* β-Si3N4 (P63/m), C on Si's site next to Hf on Si's site, net spin 1 μB at charge -1 and 0 μB at charge -2: HISS (remark: it has rearranged away from the named sites; one vibration describes it poorly; such values missed their lab check) S (q = -1, from the q = -2 geometry) 43, effective vibrational energy ħΩ of the charge -1 state along the -1/-2 configuration coordinate 76 meV, S (q = -2, from the q = -1 geometry) 32, effective vibrational energy ħΩ of the charge -2 state along the -1/-2 configuration coordinate 55 meV
* alpha-quartz SiO2 (P3221), C on Si's site next to interstitial H, net spin 0 μB at charge +1 and 1 μB at charge 0, in a metastable form at charge 0: r2SCAN meta-GGA (remark: one charge is never the lowest (negative U); one vibration describes it poorly; such values missed their lab check) S (q = +1, from the q = 0 geometry) 39, effective vibrational energy ħΩ of the charge +1 state along the +1/0 configuration coordinate 65 meV, S (q = 0, from the q = +1 geometry) 26, effective vibrational energy ħΩ of the charge 0 state along the +1/0 configuration coordinate 69 meV, emission bandwidth at 0 K for hole capture by a center of charge 0 0.79 eV
* AlN (aluminium nitride), H–O complex (H_i–O_N), spin-polarized, total moment 0 μB at charge state +2 and 1 μB at charge state +1, not the lowest-energy structure but a metastable one at charge state +2: DD-r2SCAN (remark: one charge is never the lowest (negative U); the pair isn't bound at some charges; one vibration describes it poorly; such values missed their lab check) S (q = +2, from the q = +1 geometry) 21, effective vibrational energy ħΩ of the charge +2 state along the +2/+1 configuration coordinate 194 meV, effective vibrational energy ħΩ of the charge +1 state along the +2/+1 configuration coordinate 71 meV
* Si (elemental silicon), O–Al complex (O_i–Al_Si), total magnetic moment 0 μB for q = +1 and 1 μB for q = 0: HISS (remark: one charge is never the lowest (negative U); one vibration describes it poorly; from an extrapolated curve; such values missed their lab check) S (q = +1, from the q = 0 geometry) 21, S (q = 0, from the q = +1 geometry) 46